DFT results

According to transition-state theory on rev-vdW-DF2//r2SCAN+rVV10 (no better than guessing on published processes), the initial uptake of bis(ethylcyclopentadienyl)ruthenium with no inhibitor on bare WC(0001), ending in W versus methylated amorphous SiO2 (a model of SiOCH), with 2.8 Si-CH3 and 1.4 OH per nm² (precursor gas at 10 Pa) (remark: this method missed its lab check on sticking probabilities; first steps on ideal surfaces, not a film's selectivity; one patch of a glass that a learned potential made; the slab may have a lower form; this approach missed its lab check on selectivity; uptake on SiOCH may be too high; uptake on WC(0001) may be too high) has a log₁₀ of the uptake-rate ratio of WC(0001) to SiOCH at 250 °C of 17.8 and a log₁₀ of the uptake-rate ratio of WC(0001) to SiOCH at 350 °C of 15.0.